Simulation summary

compound & symmetry & case & method & remark & result \\
\hline
one rhenium atom on free-standing monolayer 1H-MoTe$_2$ with oxygen in place of one tellurium of the upper face & - & - & r2SCAN+rVV10 & this method missed its lab check & binding energy at the most stable site, relative to the free atom (positive = bound) 4.96 eV; energy at the penetration transition state, referenced to the free atom -3.74 eV; adsorption energy at the most stable site relative to bulk Re, negative if more stable than the bulk 3.00 eV; transition-state energy for passing through the sheet, relative to bulk Re 4.22 eV; lowest-energy-site energy with respect to an adatom on the pristine monolayer -3.48 eV; energy difference between the penetration transition state and an adatom on the pristine sheet, positive if the transition state is higher -2.26 eV \\
Ru & P6$_{3}$/mmc & interstitial H paired with Cl sitting off-centre in the Ru vacancy, 96-site supercell, 2.13 Å apart, sharing no host neighbours, Cl beside 3 Ru, H beside 3 Ru & r²SCAN & not checked against measurements; may include binding to the vacancy beside Cl & binding energy E$_b$ (positive values indicate an attractive interaction) 0.247 eV \\